DFT results

With r²SCAN, we obtain for an O atom (bonded to 2 In and 2 Zn; 2.51 Å from the defect) at an O vacancy with one H 2.9 Å away (charge -1; as H on metal; the missing O was bonded to 2 In, 1 Ga and 1 Zn; the metals nearest to the vacant site are In at 1.4 Å, Ga at 1.7 Å, In at 2.5 Å, Zn at 2.5 Å and In at 3.6 Å) in amorphous oxide with a metal composition of In:Ga:Zn = 3:1:1 (remark: such values missed their lab check; a learned potential made the glass; metals trap two of the electrons, and in HSE06 such forms are almost never as stable as charge +1) a ¹⁷O quadrupolar coupling constant C_Q of 2.08 MHz and a ηQ of 0.77.

With LAK on r2SCAN geometries, we obtain for an O atom (bonded to 3 In and 1 Ga; 2.95 Å from the defect) at an O vacancy with one H 2.5 Å away (charge -1; as H on metal; the missing O was bonded to 3 In and 1 Ga; the metals nearest to the vacant site are Ga at 1.6 Å, In at 2.1 Å, In at 2.2 Å, In at 2.4 Å and In at 3.6 Å) in amorphous oxide with a metal composition of In:Ga:Zn = 10:1:1 (remark: such values missed their lab check; a learned potential made the glass; the structure isn't a minimum in HSE06; metals trap two of the electrons, and in HSE06 such forms are almost never as stable as charge +1) a ¹⁷O quadrupolar coupling constant C_Q of -1.92 MHz.

Calculations on an O atom (bonded to 3 Ga at 1.87 to 1.90 Å) in am-Ga2O3 (quenched structure 5, no defects) with r²SCAN (remark: such values missed their lab check; a learned potential made the glass) yield a ¹⁷O quadrupolar coupling constant C_Q of 6.17 MHz and a ηQ of 0.40.

With HSE06 on r2SCAN geometries, we obtain for an O atom (bonded to 1 Ga and 3 Zn; to 1 Ga and 2 Zn without the defect; 2.59 Å from the defect) at an O vacancy holding two H (charge 0; as two H on metals; the missing O was bonded to 1 In, 1 Ga and 1 Zn; nearest metals Zn at 2.1 Å, Ga at 2.2 Å, In at 2.6 Å, Ga at 2.8 Å and Zn at 3.1 Å) in amorphous oxide with a metal composition of In:Ga:Zn = 1:4:1 (remark: such values missed their lab check; a learned potential made the glass) a ¹⁷O quadrupolar coupling constant C_Q of -2.59 MHz.

With r²SCAN, we obtain for an O atom (bonded to 2 In and 2 Zn at 1.92 to 2.12 Å) in amorphous In-Ga-Zn oxide (In:Ga:Zn = 2:1:3) (defect-free, quenched sample 3) (remark: such values missed their lab check; a learned potential made the glass) a ¹⁷O quadrupolar coupling constant C_Q of 3.77 MHz and a ηQ of 0.42.

With HSE06 on r2SCAN geometries, we obtain for an O atom (bonded to 3 In and 1 Ga; to 2 In and 1 Ga without the defect; 2.85 Å from the defect) at interstitial H (charge -1; as a hydroxyl; nearest metals Ga at 2.5 Å, Ga at 2.6 Å, In at 2.6 Å, Ga at 2.8 Å and In at 2.8 Å) in non-crystalline In-Ga oxide of metal composition In:Ga = 1:2 (remark: such values missed their lab check; a learned potential made the glass; metals trap two of the electrons, and in HSE06 such forms are almost never as stable as charge +1; includes a lasting rearrangement of the glass) a ¹⁷O quadrupolar coupling constant C_Q of 2.96 MHz.

Calculations on an O atom (bonded to 2 In and 2 Zn; 3.85 Å from the defect) at interstitial H (charge -1; as a hydroxyl; nearest metals Zn at 2.3 Å, Zn at 2.4 Å, In at 2.8 Å, Zn at 3.0 Å and In at 3.0 Å) in amorphous In-Zn oxide (In:Zn = 1:2) with r²SCAN (remark: such values missed their lab check; a learned potential made the glass; it may ionize in a larger cell; metals trap two of the electrons, and in HSE06 such forms are almost never as stable as charge +1) yield a ¹⁷O quadrupolar coupling constant C_Q of 3.16 MHz and a ηQ of 0.46.

With r²SCAN, we obtain for an O atom (bonded to 1 In and 2 Ga; to 2 In and 2 Ga without the defect; 2.97 Å from the defect) at an O vacancy holding one H (charge -1; as H on metal; the missing O was bonded to 1 In, 1 Ga and 1 Zn; nearest metals In at 1.9 Å, Ga at 2.0 Å, Zn at 2.4 Å, In at 2.5 Å and Ga at 3.0 Å) in amorphous In-Ga-Zn oxide (In:Ga:Zn = 3:2:1) (remark: such values missed their lab check; a learned potential made the glass; it may ionize in a larger cell; metals trap two of the electrons, and in HSE06 such forms are almost never as stable as charge +1; includes a lasting rearrangement of the glass) a ¹⁷O quadrupolar coupling constant C_Q of 4.14 MHz and a ηQ of 0.64.

With HSE06 on r2SCAN geometries, we obtain for an O atom (bonded to 1 In and 3 Zn; 3.63 Å from the defect) at an O vacancy (charge +2; the missing O was bonded to 1 Ga and 2 Zn; nearest metals Zn at 2.2 Å, Ga at 2.7 Å, Zn at 2.8 Å, Zn at 3.0 Å and Ga at 3.5 Å) in amorphous InGaZnO4 generated with a cooling rate of 3 K/ps (remark: such values missed their lab check; a learned potential made the glass; includes a lasting rearrangement of the glass) a ¹⁷O quadrupolar coupling constant C_Q of 2.46 MHz.

With HSE06 on r2SCAN geometries, we obtain for an O atom (bonded to 3 In; 3.99 Å from the defect) at an O vacancy holding two H (charge +2; as one H on metal and a hydroxyl; the missing O was bonded to 1 In and 2 Ga; nearest metals Ga at 2.0 Å, Ga at 2.1 Å, In at 2.4 Å, In at 3.0 Å and Ga at 3.7 Å) in non-crystalline In-Ga oxide of metal composition In:Ga = 2:1 (remark: such values missed their lab check; a learned potential made the glass) a ¹⁷O quadrupolar coupling constant C_Q of 4.54 MHz.

Calculations on an O atom (bonded to 2 In and 2 Zn; 3.89 Å from the defect) at an O vacancy with one H 3.3 Å away (charge -1; as H on metal; the missing O was bonded to 2 In and 2 Zn; the metals nearest to the vacant site are In at 1.6 Å, Zn at 1.8 Å, Zn at 2.0 Å, Zn at 2.3 Å and Zn at 3.6 Å) in amorphous oxide with a metal composition of In:Ga:Zn = 5:1:6 with HSE06 on r2SCAN geometries (remark: such values missed their lab check; a learned potential made the glass; it may ionize in a larger cell; metals trap two of the electrons, and in HSE06 such forms are almost never as stable as charge +1) yield a ¹⁷O quadrupolar coupling constant C_Q of -2.27 MHz.

Calculations on an O atom (bonded to 3 Ga at 1.88 to 2.06 Å) in non-crystalline In-Ga oxide of metal composition In:Ga = 1:5 (quenched structure 5, no defects) with HSE06 on r2SCAN geometries (remark: such values missed their lab check; a learned potential made the glass) yield a ¹⁷O quadrupolar coupling constant C_Q of 3.07 MHz.

Calculations on an O atom (bonded to 2 Ga and 1 Zn; 2.93 Å from the defect) at interstitial H (charge +1; as a hydroxyl; nearest metals Ga at 2.3 Å, Zn at 2.6 Å, Zn at 2.6 Å, Ga at 3.1 Å and Zn at 3.1 Å) in non-crystalline Ga-Zn oxide of metal composition Ga:Zn = 2:1 with LAK on r2SCAN geometries (remark: such values missed their lab check; a learned potential made the glass) yield a ¹⁷O quadrupolar coupling constant C_Q of 6.18 MHz.

With LAK on r2SCAN geometries, we obtain for an O atom (bonded to 3 Ga and 1 Zn; to 2 Ga and 1 Zn without the defect; 2.47 Å from the defect) at an O vacancy holding one H (charge -1; as H on metal; the missing O was bonded to 2 Ga and 1 Zn; nearest metals Zn at 1.7 Å, Ga at 1.9 Å, Zn at 2.5 Å, Zn at 3.0 Å and Ga at 3.1 Å) in amorphous Ga-Zn oxide (Ga:Zn = 1:1) (remark: such values missed their lab check; a learned potential made the glass; metals trap two of the electrons; includes a lasting rearrangement of the glass; the sign means little, as η is near 1) a ¹⁷O quadrupolar coupling constant C_Q of -3.44 MHz.

With r²SCAN, we obtain for an O atom (bonded to 1 In, 3 Ga and 1 Zn at 1.95 to 2.34 Å) in amorphous oxide with a metal composition of In:Ga:Zn = 2:3:1 (quenched structure 3, no defects) (remark: such values missed their lab check; a learned potential made the glass) a ¹⁷O quadrupolar coupling constant C_Q of 2.29 MHz and a ηQ of 0.88.

With LAK on r2SCAN geometries, we obtain for an O atom (bonded to 3 In and 1 Zn; 2.87 Å from the defect) at an O vacancy (charge 0; the missing O was bonded to 4 In; nearest metals In at 2.0 Å, In at 2.0 Å, In at 2.5 Å, In at 2.6 Å and In at 3.3 Å) in amorphous In-Zn oxide (In:Zn = 2:1) (remark: such values missed their lab check; a learned potential made the glass; it may ionize in a larger cell; includes a lasting rearrangement of the glass) a ¹⁷O quadrupolar coupling constant C_Q of 2.70 MHz.

Calculations on an O atom (bonded to 4 In; 3.18 Å from the defect) at interstitial H (charge -1; as a hydroxyl; nearest metals Zn at 2.6 Å, In at 2.8 Å, Ga at 2.8 Å, In at 2.8 Å and Zn at 2.9 Å) in amorphous oxide with a metal composition of In:Ga:Zn = 3:1:2 with LAK on r2SCAN geometries (remark: such values missed their lab check; a learned potential made the glass; it may ionize in a larger cell; metals trap two of the electrons, and in HSE06 such forms are almost never as stable as charge +1) yield a ¹⁷O quadrupolar coupling constant C_Q of 3.25 MHz.

With LAK on r2SCAN geometries, we obtain for an O atom (bonded to 2 Ga and 1 Zn; 3.71 Å from the defect) at interstitial H (charge +1; as a hydroxyl; nearest metals Ga at 2.4 Å, Zn at 2.6 Å, Zn at 2.6 Å, Ga at 2.8 Å and Zn at 3.1 Å) in amorphous oxide with a metal composition of In:Ga:Zn = 1:3:6 (remark: such values missed their lab check; a learned potential made the glass) a ¹⁷O quadrupolar coupling constant C_Q of 4.16 MHz.

Calculations on an O atom (bonded to 3 In and 1 Zn; 3.07 Å from the defect) at an O vacancy (charge +2; the missing O was bonded to 2 In and 1 Zn; nearest metals In at 2.2 Å, In at 2.3 Å, Zn at 2.5 Å, Zn at 2.9 Å and Ga at 3.5 Å) in amorphous In-Ga-Zn oxide (In:Ga:Zn = 2:1:2) with r²SCAN (remark: such values missed their lab check; a learned potential made the glass) yield a ¹⁷O quadrupolar coupling constant C_Q of -1.10 MHz and a ηQ of 0.33.

Calculations on an O atom (bonded to 2 In and 1 Ga at 1.81 to 2.13 Å) in non-crystalline In-Ga oxide of metal composition In:Ga = 3:1 (quenched structure 7, no defects) with HSE06 on r2SCAN geometries (remark: such values missed their lab check; a learned potential made the glass) yield a ¹⁷O quadrupolar coupling constant C_Q of 5.19 MHz.

Calculations on an O atom (bonded to 2 In and 2 Zn; 3.06 Å from the defect) at an O vacancy holding two H (charge +2; as one H on metal and a hydroxyl; the missing O was bonded to 3 In and 1 Zn; nearest metals Zn at 1.8 Å, In at 2.2 Å, In at 2.3 Å, In at 2.8 Å and In at 3.0 Å) in non-crystalline In-Zn oxide of metal composition In:Zn = 1:1 with LAK on r2SCAN geometries (remark: such values missed their lab check; a learned potential made the glass) yield a ¹⁷O quadrupolar coupling constant C_Q of 3.12 MHz.

Calculations on an O atom (bonded to 4 In at 2.11 to 2.49 Å) (the higher in coupling of 2 such) in non-crystalline In-Zn oxide of metal composition In:Zn = 5:1 (quenched structure 5, no defects) with HSE06 on r2SCAN geometries (remark: such values missed their lab check; a learned potential made the glass) yield a ¹⁷O quadrupolar coupling constant C_Q of 3.10 MHz.

Calculations on an O atom (bonded to 1 In, 1 Ga and 1 Zn; 2.90 Å from the defect) at interstitial H (charge -1; as H on metal; nearest metals Ga at 1.6 Å, Zn at 2.6 Å, Ga at 2.8 Å, Zn at 2.9 Å and In at 3.0 Å) in amorphous In-Ga-Zn oxide (In:Ga:Zn = 1:2:1) with HSE06 on r2SCAN geometries (remark: such values missed their lab check; a learned potential made the glass; usually not the lowest form at this charge; includes a lasting rearrangement of the glass) yield a ¹⁷O quadrupolar coupling constant C_Q of 3.30 MHz.

With r²SCAN, we obtain for an O atom (bonded to 3 In and 1 Zn; 3.52 Å from the defect) at two interstitial H from a split H2 (charge 0; as one H on metal and a hydroxyl; the metals nearest to either H are Zn at 1.7 Å, Zn at 2.0 Å, In at 2.5 Å, In at 2.6 Å and In at 2.6 Å) in amorphous In-Ga-Zn oxide (In:Ga:Zn = 5:1:3) (remark: such values missed their lab check; a learned potential made the glass; the sign means little, as η is near 1) a ¹⁷O quadrupolar coupling constant C_Q of 1.54 MHz and a ηQ of 0.96.

Calculations on an O atom (bonded to 4 In; 2.88 Å from the defect) at interstitial H (charge +1; as a hydroxyl; nearest metals In at 2.5 Å, In at 2.6 Å, In at 2.7 Å, In at 2.8 Å and In at 3.0 Å) in am-In2O3 with HSE06 on r2SCAN geometries (remark: such values missed their lab check; a learned potential made the glass) yield a ¹⁷O quadrupolar coupling constant C_Q of -1.66 MHz.

Calculations on an O atom (bonded to 2 Ga and 1 Zn; 2.85 Å from the defect) at an O vacancy (charge 0; the missing O was bonded to 3 Ga; nearest metals Ga at 1.5 Å, Ga at 1.5 Å, Ga at 2.0 Å, Ga at 3.2 Å and Zn at 3.3 Å) in non-crystalline Ga-Zn oxide of metal composition Ga:Zn = 5:1 with r²SCAN (remark: such values missed their lab check; a learned potential made the glass) yield a ¹⁷O quadrupolar coupling constant C_Q of 5.49 MHz and a ηQ of 0.82.

Calculations on an O atom (bonded to 1 In, 1 Ga and 1 Zn; 2.86 Å from the defect) at interstitial H (charge -1; as H on metal; nearest metals Ga at 1.6 Å, Zn at 1.8 Å, In at 2.5 Å, Zn at 2.7 Å and Ga at 3.1 Å) in amorphous oxide with a metal composition of In:Ga:Zn = 4:1:1 with r²SCAN (remark: such values missed their lab check; a learned potential made the glass; usually not the lowest form at this charge; includes a lasting rearrangement of the glass) yield a ¹⁷O quadrupolar coupling constant C_Q of 3.95 MHz and a ηQ of 0.78.